{"compound": "Cs2PtF4Cl2", "space_group": "I4/mmm", "system": "-1% uniaxial strain along [001]", "method": "DFT-r2SCAN", "energy difference ΔE with respect to the unstrained lattice [meV per atom]": 0.147, "uniaxial stress σ (positive in tension) [GPa]": -0.206}
{"compound": "caesium hexafluorobromate", "space_group": "R-3m", "system": "+2.25% isotropic strain within the (11-20) plane", "method": "r2SCAN+D4", "energy difference ΔE with respect to the unstrained lattice [meV per atom]": 1.369, "average in-plane stress (tensile positive) [GPa]": 0.509}
{"compound": "LiCu3TiTe4", "space_group": "P-43m", "system": "+1.5% isotropic strain within the (111) plane", "method": "PET-MAD-S 1.6 (machine-learned potential)", "energy difference ΔE with respect to the unstrained lattice [meV per atom]": 1.977, "average in-plane stress (tensile positive) [GPa]": 0.877}
{"compound": "Al3NPAs", "space_group": "Imm2", "system": "under uniaxial strain of -1% in the [010] direction", "method": "PET-OMat-S (machine-learned potential)", "energy difference ΔE with respect to the unstrained lattice [meV per atom]": 0.834, "uniaxial stress σ (positive in tension) [GPa]": -1.506}